First-principles data

Q: What does r²SCAN+D3(BJ) give for a bismuth substitutional on tantalum (Bi_Ta) (next to 4 Ta and 12 V) in HfTa₃V₈ [P3m1] (x_Bi = 11.1%)?
A: The density of states N(E) averaged over approximately E_F ± 0.4 eV is 1.094 states/eV per atom.

Q: What does r²SCAN+D3(BJ) give for PtSe [R-3m]?
A: The density of states N(E) averaged over approximately E_F ± 0.4 eV is 0.493 states/eV per atom.

Task: estimate the r²SCAN+SOC result for a neutral C vacancy (site 2 of 2) in Ta3Nb2VC6 [C2/m] (36-atom cell).
Answer: density of states N(E) averaged over approximately E_F ± 0.4 eV 0.385 states/eV per atom

Q: What does BEEF-vdW give for Zr₄AuGe [P4/mcc]?
A: The density of states N(E) averaged over approximately E_F ± 0.4 eV is 0.986 states/eV per atom.

Q: What does HISS give for CaCu₂Sb₂O₄Se₂ [I4/mmm]?
A: The density of states N(E) averaged over approximately E_F ± 0.4 eV is 0.239 states/eV per atom.

Task: estimate the PBEsol result for a nickel substitutional on cobalt (NiCo) (site 2 of 2) in Rh₃Co₄ [I4/mmm] (site fraction 1/20).
Answer: density of states N(E) averaged over approximately E_F ± 0.4 eV 1.385 states/eV per atom, spin polarisation of the electronic states near the Fermi level -16.55 %, total spin moment per cell 36.34 μ_B and maximum atom-resolved spin moment 1.747 μ_B

Task: estimate the r2SCAN result for a silver substitutional on rhodium (AgRh) in WRh₃ [P6₃/mmc] (site fraction 1/18).
Answer: density of states N(E) averaged over approximately E_F ± 0.4 eV 0.669 states/eV per atom

Q: What does r²SCAN+SOC give for neutral argon at an interstitial site (Arᵢ) in AgSn₂TeSe₃ [R-3m] (simulation box of 28 atoms) (remark: doubtful: a reported test of magnetic order or of stability may not show what is said of it)?
A: The density of states N(E) averaged over approximately E_F ± 0.4 eV is 0.277 states/eV per atom.

Q: What does v2-sregTM give for a cadmium substitutional on indium (CdIn) in Hf₃InN₂ [P6₃/mmc] (site fraction 1/6)?
A: The density of states N(E) averaged over approximately E_F ± 0.4 eV is 0.460 states/eV per atom.

Task: estimate the r²SCAN+D3(BJ)-ATM result for neutral carbon at an interstitial site (Cᵢ) in V₃P [I-4] (simulation box of 32 atoms).
Answer: density of states N(E) averaged over approximately E_F ± 0.4 eV 0.748 states/eV per atom

Task: estimate the r2SCAN result for neutral carbon at an interstitial site (Cᵢ) in CaCo₃B₂ [P6/mmm] (simulation box of 36 atoms).
Answer: density of states N(E) averaged over approximately E_F ± 0.4 eV 0.393 states/eV per atom

Q: What does r²SCAN+rVV10 give for a neutral hafnium-site vacancy (VHf) (next to 5 Co, 7 Cr and 4 Hf) in HfCrCo [Amm2] (simulation box of 36 atoms)?
A: The density of states N(E) averaged over approximately E_F ± 0.4 eV is 1.039 states/eV per atom.

Q: What does mBEEF give for Ta₃Mo [P4/nmm]?
A: The density of states N(E) averaged over approximately E_F ± 0.4 eV is 1.082 states/eV per atom.

Task: estimate the r²SCAN+SOC result for a (11-20)-oriented HfPo surface [P6₃/mmc] (5.6-Å-thick slab).
Answer: density of states N(E) averaged over approximately E_F ± 0.4 eV 0.646 states/eV per atom

Task: estimate the LDA result for Ga₃Al₂As₅ [C2/m].
Answer: density of states N(E) averaged over approximately E_F ± 0.4 eV 0.464 states/eV per atom

Task: estimate the r2SCAN result for Sc₃Mn₂IrSnGe₂ [Amm2].
Answer: density of states N(E) averaged over approximately E_F ± 0.4 eV 0.484 states/eV per atom, spin polarisation of the electronic states near the Fermi level -13.05 %, maximum atom-resolved spin moment 3.735 μ_B and ΔE_mix vs. Amm2 Sc₃Mn₂IrGe₃ and Amm2 Sc₃Mn₂IrSn₃ 20.31 meV/atom

Task: estimate the SG4 result for a zinc substitutional on copper (ZnCu) (next to 6 Cu and 6 Ti) in TiCuAl₂ [R-3m] (site fraction 1/8) (remark: doubtful: the average over energy may be far from the value at the Fermi level itself, and can even change the other way).
Answer: density of states N(E) averaged over approximately E_F ± 0.4 eV 0.749 states/eV per atom

Q: What does rev-vdW-DF2 give for a neutral tellurium self-interstitial (Teᵢ) in PtSeTe [P-3m1] (simulation box of 24 atoms)?
A: The density of states N(E) averaged over approximately E_F ± 0.4 eV is 0.389 states/eV per atom.

Q: What does HSE06 give for a neutral platinum-site vacancy (VPt) in PtAuBi₆ [C2/m] (simulation box of 32 atoms)?
A: The density of states N(E) averaged over approximately E_F ± 0.4 eV is 0.409 states/eV per atom.

Q: What does r2SCAN give for a neutral manganese-site vacancy (VMn) (site 1 of 4) in NbMn₈Ru₃ [P3m1] (simulation box of 36 atoms)?
A: The density of states N(E) averaged over approximately E_F ± 0.4 eV is 1.108 states/eV per atom.

Q: What does LDA give for Te substituting for S in Hf2S [P63/mmc] (1 in 8)?
A: The density of states N(E) averaged over approximately E_F ± 0.4 eV is 0.476 states/eV per atom.

Task: estimate the r2SCAN result for ZrTi2Ir [Ama2] (remark: doubtful).
Answer: density of states N(E) averaged over approximately E_F ± 0.4 eV 1.252 states/eV per atom

Task: estimate the AM05 result for a silicon substitutional on germanium (SiGe) in BaAl₂Ge₂ [I4/mmm] (site fraction 1/10).
Answer: density of states N(E) averaged over approximately E_F ± 0.4 eV 0.242 states/eV per atom

Q: What does r²SCAN+SOC give for an indium substitutional on tungsten (InW) (11-fold site) in WAl₄ [Cm] (site fraction 1/9)?
A: The density of states N(E) averaged over approximately E_F ± 0.4 eV is 0.251 states/eV per atom.